Simulation summary

With PBEsol, we obtain for CdHg3S4 (P-43m) a volume per atom of 25 Å3/atom. Calculations on MoAu2 (Cmcm) with r2SCAN yield a volume per atom of 17 Å3/atom.